Simulation summary

NiPt₃Si₄ (Pm, No. 6) | MACE-MPA-0 (machine-learned potential) | Hill shear modulus 71.05 GPa | modulus of elasticity (Hill average) 188.2 GPa | Poisson's ratio (Voigt–Reuss–Hill average) 0.325 | polycrystalline P-wave velocity 5.026 km s⁻¹ | S-wave velocity of the polycrystalline material 2.561 km s⁻¹ | θD^el 350.4 K
VBGe₂ (R3m, No. 160) | GGA-PBEsol | ΔEf 0.2 eV atom⁻¹
ordered InSe₀.₅S₀.₅ (P-6m2, No. 187) | HSE06@PBE | calculated bandgap 1.2 eV
Zn4TeSe2S (P-42m) | PW91 | incompressibility 53 GPa
wurtzite CdSe (P63mc), +1% uniaxial strain along [0001], other dimensions held | GGA-PBE | strain-induced change in total energy 0.463 meV/atom | uniaxial stress (tension positive) 0.724 GPa
M-type LuTaO4 (C2/c), -1% biaxial strain in the (010) plane | GGA-PBE | a-axis lattice constant 6.870 Å | cell parameter along the b axis 10.97 Å | c lattice constant 4.999 Å | ρ 9.821 g/cm^3 | average nearest-neighbor distance 1.961 Å | min. Lu–1NN distance 2.225 Å; vs experimental value: unstrained LuTaO4 (phase not stated): density = 9.75 g/cm³
Cu₃In₂AlO₆ (C2/m, No. 12), [100] axis strained by +2%, remaining dimensions unchanged | GGA-PBEsol | calculated bandgap 0.5 eV
CuCd₂ZnO₄ (Pm, No. 6) | SevenNet-0 (machine-learned potential) | lowest q = 0 optical phonon frequency ν_opt (minus sign if imaginary) 54.75 1/cm
WFe₂B₄ (Immm, No. 71) | PET-OMat-S (machine-learned potential) | ΔEf -0.3 eV atom⁻¹
Na₄Au₂CSe (Amm2, No. 38) | PET-OMAD-S (machine-learned potential) | ΔEf -0.1 eV atom⁻¹
ordered InP₀.₂As₀.₈ (Cm, No. 8) | r2SCAN+D4 (remark: doubtful: the gap is so narrow that the bands may be inverted) | electron effective mass m* 0.02 m₀
cadmium zirconate (CdZrO₃) (R3c, No. 161) | r²SCAN | volume per atom 13 Å^3/atom
TiTeSe (P3m1), on the lattice of PdTeSe | WC (remark: doubtful) | electronic DOS in a window of about ±0.2 eV centered on the Fermi energy 0.564 states/eV per atom
zinc monoselenide (ZnSe), biaxially strained by +3% in the (111) plane, cell otherwise fixed | GGA-PBE (remark: doubtful) | average ε∞ 7.708 | polarization-averaged long-wavelength refractive index 2.776; vs experimental value: unstrained ZnSe (F-43m): refractive index = 2.44 (at 2300 nm); unstrained ZnSe (cubic, F-43m): electronic permittivity = 5.9
Pb₂ZrSnO₆ (I4mm, No. 107) | WC | electron effective mass m* 0.32 m₀
SrGaSn (P6₃/mmc, No. 194) | GGA-PBEsol (remark: without LO-TO splitting) | maximum zone-center phonon frequency (no LO-TO splitting) 197 1/cm